DFT results

HSE03 gives WTa [Fd3̄m] (in the WMo lattice) (remark: doubtful) a mean magnitude of the group velocity on the Fermi surface of 7.762 10⁵ m/s.
LAK predicts that L12 Pd₃Ag (remark: doubtful) has a mean magnitude of the group velocity on the Fermi surface of 3.093 10⁵ m/s.